First-principles data

## CoSc₆Te₂ (space group P6̄2m, No. 189)
r2SCAN+rVV10 results
highest plasma frequency of any direction: 3.06 eV
difference between the highest and the lowest plasma frequency: 1.50 eV

## Zn₄Li₅Si₄ (space group R3m, No. 160)
r2SCAN+rVV10 results
highest plasma frequency of any direction: 4.10 eV
difference between the highest and the lowest plasma frequency: 3.21 eV

## AlPt₂Fe₃ (space group Cmmm, No. 65)
r2SCAN+rVV10 results
highest plasma frequency of any direction: 6.08 eV
excess of the majority spin's squared plasma frequency over the minority's: 21.3 eV²

## PbSr (space group Cmcm, No. 63)
r2SCAN+rVV10 results
highest plasma frequency of any direction: 3.55 eV
difference between the highest and the lowest plasma frequency: 1.51 eV

## NiLaC₂ (space group Amm2, No. 38)
r2SCAN+rVV10 results
highest plasma frequency of any direction: 3.78 eV
difference between the highest and the lowest plasma frequency: 1.16 eV

## GaPt₂Fe₃ (space group Cmmm, No. 65)
r2SCAN+rVV10 results
highest plasma frequency of any direction: 5.98 eV
excess of the majority spin's squared plasma frequency over the minority's: 21.0 eV²

## Mo₃KS₆ (space group P6̄2m, No. 189)
r2SCAN+rVV10 results
highest plasma frequency of any direction: 2.37 eV
difference between the highest and the lowest plasma frequency: 0.84 eV

## Ti4Ag7Ga5 (space group P4/mmm)
r2SCAN+rVV10 results
highest plasma frequency of any direction: 5.10 eV
difference between the highest and the lowest plasma frequency: 1.68 eV

## MoTeSe₂ (space group P6̄m2, No. 187)
r2SCAN+rVV10 results
highest plasma frequency of any direction: 6.32 eV
mean plasma frequency within the layers: 6.32 eV

## Ti₃C₂O₂ (space group R3̄m, No. 166)
r2SCAN+rVV10 results
highest plasma frequency of any direction: 2.57 eV
difference between the highest and the lowest plasma frequency: 1.99 eV

## CrB-type AlHf (space group Cmcm, No. 63)
r2SCAN+rVV10 results
highest plasma frequency of any direction: 6.51 eV
difference between the highest and the lowest plasma frequency: 3.02 eV

## TaZrTe₆ (space group P1̄, No. 2)
r2SCAN+rVV10 results
highest plasma frequency of any direction: 6.94 eV
mean plasma frequency within the layers: 5.12 eV

## α-ThC₂
r2SCAN+rVV10 results
highest plasma frequency of any direction: 6.80 eV
difference between the highest and the lowest plasma frequency: 3.04 eV

## Ru₃Hf₂LuSi₃ (space group Ima2, No. 46)
r2SCAN+rVV10 results
highest plasma frequency of any direction: 4.29 eV
difference between the highest and the lowest plasma frequency: 3.05 eV

## Pd₅Th₃ (space group P6̄2m, No. 189)
r2SCAN+rVV10 results
highest plasma frequency of any direction: 3.98 eV
difference between the highest and the lowest plasma frequency: 0.92 eV

## InHf₃C₂ MAX phase
r2SCAN+rVV10 results
highest plasma frequency of any direction: 4.33 eV
difference between the highest and the lowest plasma frequency: 2.84 eV

## PbLu₂C (space group P6₃/mmc, No. 194)
r2SCAN+rVV10 results
highest plasma frequency of any direction: 5.65 eV
difference between the highest and the lowest plasma frequency: 4.41 eV

## GaRhTh (space group P6̄2m, No. 189)
r2SCAN+rVV10 results
highest plasma frequency of any direction: 3.86 eV
difference between the highest and the lowest plasma frequency: 0.90 eV

## NiNdSb (space group P6₃/mmc, No. 194)
r2SCAN+rVV10 results
highest plasma frequency of any direction: 3.10 eV
difference between the highest and the lowest plasma frequency: 1.16 eV

## SnZr₂N (space group P6₃/mmc, No. 194)
r2SCAN+rVV10 results
highest plasma frequency of any direction: 6.15 eV
difference between the highest and the lowest plasma frequency: 3.03 eV

## LuHf5CoTe2 (space group Amm2)
r2SCAN+rVV10 results
highest plasma frequency of any direction: 5.37 eV
difference between the highest and the lowest plasma frequency: 4.23 eV

## NiErSi₂ (space group Cmcm, No. 63)
r2SCAN+rVV10 results
highest plasma frequency of any direction: 5.20 eV
difference between the highest and the lowest plasma frequency: 1.34 eV

## Ba3Ga2Al3 (space group P63/mmc)
r2SCAN+rVV10 results
highest plasma frequency of any direction: 2.73 eV
difference between the highest and the lowest plasma frequency: 0.34 eV

## NiMo₂NbB₃ (space group Cmcm, No. 63)
r2SCAN+rVV10 results
highest plasma frequency of any direction: 2.43 eV
ratio of the highest to the lowest plasma frequency: 1.14

## AlGa₆Zn (space group Pm, No. 6)
r2SCAN+rVV10 results
highest plasma frequency of any direction: 6.99 eV
difference between the highest and the lowest plasma frequency: 3.98 eV

## Pb₅TaHfTe (space group P4/nmm, No. 129)
r2SCAN+rVV10 results
highest plasma frequency of any direction: 5.80 eV
difference between the highest and the lowest plasma frequency: 4.33 eV

## TaHf₂Te₂ (space group I4/mmm, No. 139)
r2SCAN+rVV10 results
highest plasma frequency of any direction: 4.14 eV
mean plasma frequency within the layers: 4.14 eV

## Bi₅PdLi₄ (space group P4/mmm, No. 123)
r2SCAN+rVV10 results
highest plasma frequency of any direction: 8.26 eV
difference between the highest and the lowest plasma frequency: 5.61 eV

## Zn₃Au₃Cs₂ (space group P3m1, No. 156)
r2SCAN+rVV10 results
highest plasma frequency of any direction: 5.02 eV
difference between the highest and the lowest plasma frequency: 3.76 eV

## Pd₂Ba₂I (space group P6₃/mmc, No. 194)
r2SCAN+rVV10 results
highest plasma frequency of any direction: 3.12 eV
ratio of the middle to the lowest plasma frequency: 2.5

## Nb₂CP MAX phase
r2SCAN+rVV10 results
highest plasma frequency of any direction: 5.63 eV
difference between the highest and the lowest plasma frequency: 0.65 eV

## NaPdH4 (space group Cmmm)
r2SCAN+rVV10 results
highest plasma frequency of any direction: 3.83 eV